sinoite (disilicon dinitride oxide), Ir at the Si position (IrSi) by HSE => d_min(Ir–N), q = -2 1.97 Å, displacement of Ir from the lattice site in charge state -2 0.60 Å, d_min(Ir–N), q = -3 2.02 Å, displacement of Ir from the lattice site in charge state -3 0.67 Å, d_min(Ir–N), q = -4 2.06 Å, displacement of Ir from the lattice site in charge state -4 0.73 Å
alpha-Si3N4 (P31c), Ir on Si's site, on the 6c site with 4 N neighbours at a mean 1.74 Å by r²SCAN => d_min(Ir–N), q = -2 2.04 Å, displacement of Ir from the lattice site in charge state -2 0.48 Å, d_min(Ir–N), q = -3 2.00 Å, displacement of Ir from the lattice site in charge state -3 0.62 Å, d_min(Ir–N), q = -4 2.04 Å, displacement of Ir from the lattice site in charge state -4 0.72 Å